a-In–Ga–Zn–O with cation ratio In:Ga:Zn = 1:3:6, Zn atom (bonded to 4 O at 1.87 to 2.02 Å), sample 4, generated by quenching, no defect introduced by r2SCAN with semicore states (remark: such values missed their lab check; a learned potential made the glass; the sign means little, as η is near 1) -> ⁶⁷Zn quadrupole coupling constant (C_Q) 15.7 MHz
Ba-Ga-Sn compound Ba5Ga5Sn (P-6m2, no. 187), r2SCAN lattice parameters and atomic positions by r2SCAN + SOC -> areal ballistic conductance for transport normal to the (0001) plane 0.155 ×10¹⁵ S/m², areal ballistic conductance for transport normal to the (10-10) plane 0.187 ×10¹⁵ S/m², areal ballistic conductance for transport normal to the (11-20) plane 0.199 ×10¹⁵ S/m², areal ballistic conductance for transport normal to the (10-11) plane 0.196 ×10¹⁵ S/m²
Cu-Al compound Cu2Al3 (P-3m1, no. 164), single-crystalline, (0001) top surface, I ∥ [11-20], specularity parameter p = 0 at all surfaces by r2SCAN + a Boltzmann size-effect model (remark: not checked against measurements; its bulk resistivity comes from a calculation that missed its lab check) -> thin-film resistivity at 295 K and 5 nm thickness 22.0 uOhm cm, thin-film resistivity at 295 K and 10 nm thickness 14.3 uOhm cm, thin-film resistivity at 295 K and 20 nm thickness 10.1 uOhm cm
otherwise H-terminated Si(001)-2×1, band of the Ge-Si stretch of SiH3 bonded to Ge (one mode per cell) at the reacting site after the step SiH4(g) → SiH3* + H* (at the two atoms of one dimer (bare Ge and bare Ge)), 2.4 nm² supercell by PBEsol (remark: not checked against measurements; the product may have lower forms) -> infrared intensity per cell for polarization perpendicular to the surface 0.1 km/mol
shorted thin-film capacitor of wurtzite-structured Al0.67Sc0.33N(0001) with Ti-terminated TiN(111) as top and bottom electrodes, 12 cation layers, cation-ordered alloy with the minority species in zigzag chains, rocksalt-structured TiN strained into lattice match with the film, sharp-interface monodomain model, layers indexed from the interface at the tail of P by r2SCAN+rVV10 (remark: not checked against measurements; the electrode is strained by up to 5.6%) -> LDOS at EF (cation plane 7) 5e-06 per eV per cation, LDOS at EF (cation plane 8) 2.6e-05 per eV per cation, LDOS at EF (cation plane 9) 0.00020 per eV per cation, LDOS at EF (cation plane 10) 0.0010 per eV per cation, LDOS at EF (cation plane 11) 0.0070 per eV per cation, LDOS at EF (cation plane 12) 0.024 per eV per cation
C adatom on the Rh(111) surface with an initial CO areal density of 6.0 nm⁻², 1.01 nm² surface supercell by RPBE//rev-vdW-DF2 (remark: the same calculation in rev-vdW-DF2 missed its lab check on clean surfaces) -> reaction energy of formation from gaseous CH4 and gaseous H2 2.05 eV, change in E_ads with respect to the pristine surface (positive = less strongly bound) 0.29 eV
magnesium oxide (MgO), K_Mg by HSE06 -> shortest K–O bond length, q = 0 2.22 Å, K off-site displacement, q = 0 0.03 Å, shortest K–O bond length, q = -1 2.32 Å, K off-site displacement, q = -1 0.00 Å
isolated Co⁰–As⁰ atom pair, lowest state found, head-on (180° c.m. scattering), c.m. energies by scalar-relativistic MP2 (remark: not checked against measurements; far from CCSD(T), as second order isn't enough) -> turning-point distance for a collision energy of 1 eV 1.557 Å, turning-point distance for a collision energy of 3 eV 1.505 Å, turning-point distance for a collision energy of 10 eV 1.384 Å, turning-point distance for a collision energy of 30 eV 1.215 Å
amorphous SiOCN with 11% H (modelled as Si40O40N18C10H14), reaction Si-N + NH3 → Si-NH2 + H-N of one molecule with one Si-N bond, lowest found in a search over such bonds by rev-vdW-DF2 on r2SCAN+rVV10 geometries (remark: the same calculation in r2SCAN+rVV10 missed its lab check on reaction energies; the glass is a bond-switching model) -> overall reaction energy from the free gas molecule and guest-free glass to the product (negative if downhill) -0.86 eV
Al-doped Si (Fd-3m, 3.9×10²⁰ cm⁻³, 0.781 at.% substitutional Al), periodically doped with neutral impurities, r2SCAN cell parameters from before doping, excluding SOC by HSE06 on r2SCAN geometries (remark: not checked against measurements) -> band velocity at EF normalised to the undoped value after correction for band folding by the dopant array 0.96, spectral weight retained by the unfolded band at EF 87 %, Al character of the band at the Fermi surface 3.0 %, Fermi-surface band character from the original atom on the dopant site, before substitution 0.8 %
Al(N(CH3)3) adsorbed on Al-terminated γ-TiAl(110) by rev-vdW-DF2 -> net Bader charge of the adsorbate -0.18 e, ΔΦ_ads at an area of 1.37 nm² per adsorbate -1.37 eV, wavenumber of the stiffest harmonic adsorbate mode 3035 cm-1
Cu (Fm-3m, no. 225), copper divacancy by r2SCAN + transition-state theory with r2SCAN vibrations (remark: this method missed its lab check on diffusion in compounds, but not in pure metals) -> log10 of the defect diffusion coefficient in cm²/s at 300 °C -7.3
In-Sb bond oxidation in an aqueous medium with H2O2 as the oxidizing agent (InSb represented by an InCl2(H2O)-SbH2 cluster), explicit solvation by 3 extra waters, 1 molar etchant, oxidation in more than one elementary step by r2SCAN-D4/SMD//B3LYP-D4 (remark: this method missed its lab check; B3LYP-D4 and ωB97M-V disagree, so the saddle may be misplaced; the metal has fewer neighbors than in many solids, so may react far more easily than its film; the metal may hold too few waters; ωB97M-V's barriers on metals are below measured ones) -> maximum Gibbs energy rise from the reactants or any minimum to a later transition state at 25 °C 59.0 kJ/mol, common logarithm of the transition-state theory (TST) rate per bond per second in 1 molar etchant at 25 °C 2.5
reaction Al(hfac)Cl* → Al(hfac)* + Cl* on Al-terminated θ-CuAl2(001), hfac: hexafluoroacetylacetonate by r2SCAN+rVV10//rev-vdW-DF2 (remark: the same calculation in rev-vdW-DF2 missed its lab check) -> barrier height from the adsorbed reactant to the transition state 1.09 eV
gaseous RhH3, name: rhodium trihydride by ωB97M-V//ωB97X-D3(BJ) -> GS spin multiplicity 1
hydroxylated (101) surface of α-cristobalite SiO2, 4.9 OH nm⁻², all single silanols, reaction O-GaMe2* + NH3 → O-GaMe(NH2)* + CH4 (co-reactant's ligand exchange; following O-H* + GaMe3 → O-GaMe2* + CH4; the grafted Ga is bonded to one O and one OH of the surface), surface cell area 1.63 nm² by transition-state theory on RPBE//r2SCAN+rVV10 (remark: r2SCAN+rVV10 missed its lab check on barriers) -> lg(r/s⁻¹) per free surface site, gas → TS, 1 Torr, 200 °C -5.5, lg(r/s⁻¹) per free surface site, gas → TS, 1 Torr, 300 °C -4.3, lg(r/s⁻¹) per free surface site, gas → TS, 1 Torr, 400 °C -3.4, log₁₀ of the first-order rate constant for reaction from the adsorbed state, in s⁻¹, at 100 °C -6.4, log₁₀ of the first-order rate constant for reaction from the adsorbed state, in s⁻¹, at 200 °C -2.7, log₁₀ of the first-order rate constant for reaction from the adsorbed state, in s⁻¹, at 300 °C -0.3
gas-phase reaction GeCl2(NMe2)2 → GeCl2(NMe2) + NMe2 by a collision-limit estimate on ωB97M-V//PBE0-D3(BJ) (remark: not checked against measurements) -> upper bound on log10(k∞/s⁻¹) at 200 °C -11.9, upper bound on log10(k∞/s⁻¹) at 300 °C -6.2, upper bound on log10(k∞/s⁻¹) at 400 °C -2.3
SiC(11-20) (4H polytype, otherwise H-capped), band of the Si-H stretch of SiH bonded to three C (mixed with the Si-H stretch of SiH3 bonded to C; the lower in wavenumber of 2 such; 2 modes per cell) at the reacting site after the step SiH4(g) → SiH3* + H* (at two bonded surface atoms (bare Si and bare C)), 1.1 nm² supercell by PBEsol (remark: the product may have lower forms) -> average interatomic distance in the bonds that stretch 1.506 Å
interstitial O at the Σ5 (210)[001] symmetric tilt grain boundary in L12 Al3Sc, 1.12 nm² per solute atom by r2SCAN (remark: not checked against measurements) -> Δ(2γ_int) per solute atom in the Rice-Wang model, solute in the as-cleaved position (negative = embrittling) 0.27 eV, work of separation with solute minus that without, per area (solute not moved to another surface site after cleavage) 0.04 J m⁻², E_seg^FS of an interstitial solute from bulk Al3Sc, solute kept at its as-cleaved position (negative = bound) -0.45 eV
the reaction H2* → 2 H* on Al-terminated Al3Ti(110) by optB88-vdW//rev-vdW-DF2 (remark: the same calculation in rev-vdW-DF2 missed its lab check; DFT didn't follow the whole path) -> barrier height from the adsorbed reactant to the transition state 0.47 eV, ETS − E(gas-phase reactant) 0.41 eV
a-InGaZnO4 cooled at a rate of 270 × 10¹² K/s, Ga atom (bonded to 4 O at 1.81 to 1.89 Å), sample 7, generated by quenching, no defect introduced by r2SCAN (remark: such values missed their lab check; a learned potential made the glass) -> ⁷¹Ga quadrupole coupling constant (C_Q) 16.6 MHz, EFG tensor asymmetry 0.21
pristine W(110), Cl atom (bonded to 3 W of the surface) of the adsorbed product of the step HfCl4 → HfCl3* + Cl*, 0.88 nm⁻² coverage by r2SCAN+rVV10 (remark: the product may have lower forms) -> d_min(Cl_ads–W_surf) 2.50 Å, maximum bond length r_max(Cl–W_surf) 2.57 Å, vertical distance above the highest heavy atom of the adsorbate-free surface 1.9 Å
film of SiO2 on (001) Si0.75Ge0.25 fully strained to Si, Si atom (bonded to 1 H at 1.54 Å and 3 Si at 2.35 to 2.37 Å; bonded to the added H; 1.5 Å into the Si0.75Ge0.25 from the interface) at interstitial H (charge -1; 0.5 Å into the Si0.75Ge0.25 from the interface) in a stack by HSE06 (remark: one small model of the interface; the alloy is an ordered stand-in) -> q_IAO(Si) in the ground state -0.06 e
clean (2×2)-reconstructed GaAs(111)B surface, neutral In atom on Ga's site, surface cell area 1.66 nm² by RPBE//r2SCAN+rVV10 (remark: r2SCAN+rVV10 missed its lab check) -> ΔE_seg(L6→L2), negative for favourable segregation -0.17 eV, segregation energy from the sixth to the fourth atomic layer, negative if favourable -0.07 eV
coherent, periodic multilayer of rock-salt-type MgO and BeO with layers parallel to (110), 5 and 1 cation planes in turn, stress-free, space group Pm, pseudocubic axes a ≤ b by LDA (remark: not checked against measurements) -> lattice parameter a 4.117 Å, lattice parameter b 4.117 Å, lattice parameter c 4.182 Å, volume per formula unit 17.72 Å³, max. cell-angle deviation from 90° 1.0 deg
gas-phase dissociative electron attachment e⁻ + iPrCpH → C7H9⁻ (SMILES C[CH]C1=CC=CC1) + CH3, parent molecule: 1-isopropylcyclopentadiene by CCSD(T)//ωB97X-D3(BJ) (remark: not checked against measurements) -> thermochemical reaction threshold ΔE(0 K) 2.41 eV
the gas-phase reaction SnMe(NMe2)3 + H2O → SnMe(NMe2)2(OH) + HNMe2 by PBE0-D3(BJ) (remark: not checked against measurements) -> heat of reaction at 298 K (ΔH, negative if exothermic) -26.0 kJ/mol, molar reaction entropy Δ_rS_m at 298 K and 1 bar 34 J/(mol K)
reaction Co(iPr-dad)2(g) + Si2H6(g) → CoSi2(s) + 8/3 CH3CCH(g) + 2 CH3CN(g) + C2H4(g) + 2 HCN(g) + 23/3 H2(g), iPr-dad: 1,4-diisopropyl-1,4-diazabutadiene by ωB97M-V with measured sublimation enthalpies and rev-vdW-DF2's formation energy of the solid (remark: this method missed its lab check) -> ΔHr at 298 K 8.49 eV
gas-phase reaction Hf(MeCp)2(CH3)2 + HOSiH2OSiH2OH → Hf(OSiH2OSiH2OH)(MeCp)2(CH3) + CH4, second reactant: a molecular model of a pair of neighbouring silanols; surface modeled: silica by ωB97X-D3(BJ) -> reaction entropy change ΔS at 298 K and a pressure of 1 bar -58.4 J/(mol K), zero-point energy difference (products minus reactants) 2.4 kJ/mol
initially clean InP(110) with 2.0 adsorbed HCl molecules per nm², surface unit cell of 1.47 nm² by rev-vdW-DF2//r2SCAN+rVV10 (remark: r2SCAN+rVV10 missed its lab check on level shifts) -> ΔE_vac vs. the unmodified surface (referenced to the potential deep in the slab) 0.74 eV
half-reaction [VOCl(OH)(H2O)3]⁺(aq) + H⁺(aq) + e⁻ → [VOCl(H2O)4]⁺(aq) by PBE0-D3(BJ)/SMD//B3LYP-D4 with 12 explicit outer waters (remark: the method's mean absolute error on like measurements is 0.19 V) -> standard-state reduction potential referenced to SHE 1.40 V
a-In–Ga–Zn–O with cation ratio In:Ga:Zn = 4:1:1, O atom (bonded to 3 In and 1 Zn; 3.46 Å from the defect) at an O vacancy holding one H (charge -1; as H on metal; the missing O was bonded to 2 In, 1 Ga and 1 Zn; nearest metals Zn at 1.8 Å, In at 1.8 Å, Zn at 2.5 Å, In at 2.7 Å and In at 3.5 Å) by LAK on r2SCAN geometries (remark: such values missed their lab check; a learned potential made the glass; it may ionize in a larger cell; metals trap two of the electrons, and in HSE06 such forms are almost never as stable as charge +1) -> nuclear quadrupole coupling constant C_Q of ¹⁷O 2.38 MHz